[r²SCAN on HSE06 geometries] monoclinic ZrO2, Ti-Sc pair (Ti(Zr)–Sc(Zr)), charge 0, spin 1/2, about C1 symmetry, nucleus: Sc with 7 O at 2.12 to 2.34 Å, part of the defect, 2.19 Å from the atom with the most spin (remark: not checked against measurements; a lower, rearranged state exists): quadrupole coupling eQVzz/h of ⁴⁵Sc = 15.7 MHz
[PBEsol on HSE06 geometries] 4H-SiC, Sc incorporated on the Si sublattice (Sc(Si)), 4H polytype, charge 0, spin 1/2, on the quasi-cubic site of Si, about Cs symmetry, nucleus: Sc with 4 C at 2.10 to 2.16 Å, part of the defect, 2.16 Å from the atom with the most spin (remark: not checked against measurements): quadrupole coupling eQVzz/h of ⁴⁵Sc = -8.32 MHz
[r²SCAN on HSE06 geometries] wurtzite AlN, vacancy-Sc pair (V(N)–Sc(Al)), charge +2, spin 1/2, about Cs symmetry, nucleus: Sc with 3 N at 2.01 to 2.06 Å, part of the defect and with the most spin (remark: not checked against measurements): quadrupole coupling eQVzz/h of ⁴⁵Sc = -29.2 MHz